Calculated properties

Calculations on monoclinic copper zirconium telluride (Cu$_{2}$ZrTe$_{3}$) (C2/m, monoclinic) with rev-vdW-DF2 yield a crystal density of 6.69 g/cc, a formation energy with respect to competing phases of -20 meV atom⁻¹ and a density of states at the Fermi level of 0.05 per eV per atom.
With r2SCAN+rVV10, we obtain for Sc2SnTe4 (R-3m) a crystal density of 5.55 g/cc, a formation energy with respect to competing phases of 72 meV atom⁻¹ and a cohesive energy of the solid of 4.17 eV/atom.
Calculations on SeF4 (P212121) with r2SCAN+D4 yield a crystal density of 3.40 g/cc and a formation energy with respect to competing phases of -145 meV atom⁻¹.
With r2SCAN meta-GGA, we obtain for Er3CSe2 (P-3m1) a crystal density of 9.08 g/cc, a formation energy with respect to competing phases of 22 meV atom⁻¹ and a density of states at the Fermi level of 0.26 per eV per atom.
Calculations on cubic ordered Ga$_{0.75}$Al$_{0.25}$P (P-43m, cubic) with r2SCAN meta-GGA yield a crystal density of 3.67 g/cc, a formation energy with respect to competing phases of 3 meV atom⁻¹ and a cohesive energy of the solid of 3.78 eV/atom.
Calculations on orthorhombic Y$_{3}$Pd$_{2}$Zn$_{9}$ intermetallic (Immm, orthorhombic) with r2SCAN meta-GGA yield a crystal density of 7.27 g/cc, a formation energy with respect to competing phases of 12 meV atom⁻¹, a cohesive energy of the solid of 2.92 eV/atom and a density of states at the Fermi level of 0.49 per eV per atom.
Calculations on trigonal In$_{6}$O$_{7}$Si$_{2}$ (P-3, trigonal) with r2SCAN meta-GGA yield a crystal density of 4.91 g/cc, a formation energy with respect to competing phases of 106 meV atom⁻¹ and a cohesive energy of the solid of 4.64 eV/atom.
Calculations on monoclinic Ge$_{5}$Te$_{6}$ (C2/m, monoclinic) with r2SCAN meta-GGA yield a crystal density of 5.50 g/cc, a formation energy with respect to competing phases of 59 meV atom⁻¹ and a cohesive energy of the solid of 3.00 eV/atom.
With r2SCAN meta-GGA, we obtain for cubic strontium selenide (Sr$_{4}$Se$_{3}$) (Pm-3m, cubic) a crystal density of 3.98 g/cc, a formation energy with respect to competing phases of 65 meV atom⁻¹ and a cohesive energy of the solid of 4.08 eV/atom.
Calculations on monoclinic europium gadolinium telluride (EuGd$_{2}$Te$_{4}$) (P2/m, monoclinic) with r2SCAN meta-GGA yield a crystal density of 6.33 g/cc, a formation energy with respect to competing phases of 7 meV atom⁻¹ and a cohesive energy of the solid of 4.50 eV/atom.
With r2SCAN+rVV10, we obtain for bcc Fe a crystal density of 7.98 g/cc, a formation energy with respect to competing phases of 0 meV atom⁻¹, a cohesive energy of the solid of 4.93 eV/atom and a density of states at the Fermi level of 0.72 per eV per atom. When it is measured, the density is 7.87 g/cm³ (α) and the cohesive energy is 4.21 eV per atom (enthalpy of atomisation).
With r2SCAN meta-GGA, we obtain for trigonal GeNa$_{2}$O$_{6}$Te (P-31c, trigonal) a crystal density of 4.77 g/cc, a formation energy with respect to competing phases of -54 meV atom⁻¹ and a cohesive energy of the solid of 4.22 eV/atom.
Calculations on monoclinic S$_{2}$Sb (C2/m, monoclinic) with r2SCAN+rVV10 yield a crystal density of 4.30 g/cc, a formation energy with respect to competing phases of 7 meV atom⁻¹ and a cohesive energy of the solid of 3.24 eV/atom.
With r2SCAN+rVV10, we obtain for hexagonal radium tantalum selenide (RaTaSe$_{3}$) (P6$_{3}$/mmc, hexagonal) a crystal density of 7.93 g/cc, a formation energy with respect to competing phases of -67 meV atom⁻¹, a cohesive energy of the solid of 5.15 eV/atom and a density of states at the Fermi level of 0.27 per eV per atom.
Calculations on rhombohedral yttrium scandium oxide (Y$_{3}$ScO$_{6}$) (R-3, rhombohedral) with r2SCAN+rVV10 yield a crystal density of 4.84 g/cc, a formation energy with respect to competing phases of -5 meV atom⁻¹ and a cohesive energy of the solid of 7.36 eV/atom.
Calculations on LiCu6 (R-3) with r2SCAN meta-GGA yield a crystal density of 7.99 g/cc, a formation energy with respect to competing phases of 9 meV atom⁻¹, a cohesive energy of the solid of 3.57 eV/atom and a density of states at the Fermi level of 0.28 per eV per atom.
Calculations on orthorhombic barium niobium oxide (BaNb$_{2}$O$_{6}$) (Pmma, orthorhombic) with r2SCAN meta-GGA yield a crystal density of 5.48 g/cc, a formation energy with respect to competing phases of 36 meV atom⁻¹ and a cohesive energy of the solid of 6.63 eV/atom. In experiments on BaNb2O6 (orthorhombic), the density is 5.44 g/cm³ (298 K).
Calculations on tetragonal ordered Mg$_{0.5}$Zn$_{0.5}$Ga (P4/mmm, tetragonal) with r2SCAN meta-GGA yield a crystal density of 5.63 g/cc, a formation energy with respect to competing phases of 81 meV atom⁻¹, a cohesive energy of the solid of 2.26 eV/atom and a density of states at the Fermi level of 0.31 per eV per atom.
With r2SCAN+D4, we obtain for tetragonal BCuHg$_{2}$S$_{4}$ (I-4, tetragonal) a crystal density of 6.60 g/cc and a formation energy with respect to competing phases of 36 meV atom⁻¹.
With r2SCAN meta-GGA, we obtain for Ca3IrN3 (Cmcm) a crystal density of 5.41 g/cc, a formation energy with respect to competing phases of -12 meV atom⁻¹, a cohesive energy of the solid of 4.80 eV/atom and a density of states at the Fermi level of 0.42 per eV per atom.
With r2SCAN meta-GGA, we obtain for orthorhombic Ba$_{4}$MgN$_{6}$Si$_{2}$ (Fddd, orthorhombic) a crystal density of 5.18 g/cc, a formation energy with respect to competing phases of -13 meV atom⁻¹ and a cohesive energy of the solid of 4.84 eV/atom.
With r2SCAN meta-GGA, we obtain for trigonal zinc tin nitride (ZnSnN$_{2}$) (P3m1, trigonal) a crystal density of 7.23 g/cc, a formation energy with respect to competing phases of 132 meV atom⁻¹ and a cohesive energy of the solid of 3.53 eV/atom.
Calculations on tetragonal Hf$_{2}$IrPd$_{3}$ intermetallic (P4mm, tetragonal) with r2SCAN meta-GGA yield a crystal density of 14.34 g/cc, a formation energy with respect to competing phases of 205 meV atom⁻¹, a cohesive energy of the solid of 6.09 eV/atom and a density of states at the Fermi level of 0.59 per eV per atom.
With r2SCAN meta-GGA, we obtain for triclinic strontium niobium oxide (SrNb$_{4}$O$_{10}$) (P1, triclinic) a crystal density of 5.41 g/cc, a formation energy with respect to competing phases of 135 meV atom⁻¹ and a cohesive energy of the solid of 6.57 eV/atom.
Calculations on monoclinic potassium gadolinium iodide (K$_{3}$GdI$_{6}$) (C2, monoclinic) with r2SCAN+rVV10 yield a crystal density of 3.71 g/cc, a formation energy with respect to competing phases of 40 meV atom⁻¹ and a cohesive energy of the solid of 3.21 eV/atom.
Calculations on tetragonal BaIn$_{2}$Al$_{2}$ intermetallic (I4/mmm, tetragonal) with r2SCAN meta-GGA yield a crystal density of 5.23 g/cc, a formation energy with respect to competing phases of 31 meV atom⁻¹, a cohesive energy of the solid of 3.17 eV/atom and a density of states at the Fermi level of 0.25 per eV per atom.
Calculations on CaCu5-type LaCu5 (P6/mmm) with r2SCAN meta-GGA yield a crystal density of 8.14 g/cc, a formation energy with respect to competing phases of -12 meV atom⁻¹, a cohesive energy of the solid of 4.04 eV/atom and a density of states at the Fermi level of 0.63 per eV per atom.
With r2SCAN meta-GGA, we obtain for Sr4PdCu3 (Pmm2) a crystal density of 4.79 g/cc, a formation energy with respect to competing phases of 26 meV atom⁻¹, a cohesive energy of the solid of 3.06 eV/atom and a density of states at the Fermi level of 0.45 per eV per atom.
With r2SCAN+rVV10, we obtain for Bi2AsSe (R-3m) a crystal density of 8.74 g/cc, a formation energy with respect to competing phases of 96 meV atom⁻¹, a cohesive energy of the solid of 2.81 eV/atom and a density of states at the Fermi level of 0.477 per eV per atom.
Calculations on monoclinic S$_{5}$SbSc$_{6}$ (C2/m, monoclinic) with r2SCAN meta-GGA yield a crystal density of 4.03 g/cc, a formation energy with respect to competing phases of 66 meV atom⁻¹, a cohesive energy of the solid of 5.35 eV/atom and a density of states at the Fermi level of 0.48 per eV per atom.
Calculations on cubic PRhSe (P2$_{1}$3, cubic) with r2SCAN+rVV10 yield a crystal density of 7.21 g/cc, a formation energy with respect to competing phases of 19 meV atom⁻¹ and a cohesive energy of the solid of 4.76 eV/atom. As measured, it has a density of 7.26 g/cm³ (pyrite type, 298 K, ordered, X-ray density).
Calculations on YMn2Si2 (I4/mmm) with r2SCAN meta-GGA yield a crystal density of 5.36 g/cc, a formation energy with respect to competing phases of -49 meV atom⁻¹, a cohesive energy of the solid of 4.61 eV/atom and a density of states at the Fermi level of 0.38 per eV per atom. When it is measured, the density is 5.18 g/cm³ (ThCr2Si2 type, powder, 293 K, from lattice constants, neutron diffraction).